DFT results

Within r2SCAN meta-GGA, trigonal In₇ZnMg₄ (P3̄m1) is found to have an ε2 at 0.5 eV excluding the intraband (Drude) term of 143, an ε2 at 0.75 eV excluding the intraband (Drude) term of 79, an ε2 at 1 eV excluding the intraband (Drude) term of 58, an ε2 at 1.25 eV excluding the intraband (Drude) term of 64, an ε2 at 1.5 eV excluding the intraband (Drude) term of 42 and an ε2 at 2 eV excluding the intraband (Drude) term of 23.
Within r2SCAN meta-GGA, TiMnAl2 (Cmcm) is found to have an ε2 at 3 eV excluding the intraband (Drude) term of 13 and an ε2 at 5 eV excluding the intraband (Drude) term of 11.